DFT results

VNi4Ga (C2/m) by DFT (r2SCAN) -> Ga quadrupolar coupling constant C_Q (absolute value) 13.8 MHz, highest NQR transition frequency for Ga 7.01 MHz
CuZnAuF6 (C2/c) by DFT (r2SCAN) -> Zn quadrupolar coupling constant C_Q (absolute value) 15.3 MHz, highest NQR transition frequency for Zn 4.48 MHz